First-principles data

formula; symmetry; system; theory; substitutional energy [eV]
Cu3AsSe4; I-42m, #121; iridium dopant on a copper site (site 2 of 2), on 1 of 12 sublattice sites; PET-MAD-S 1.6 (machine-learned potential); 1.23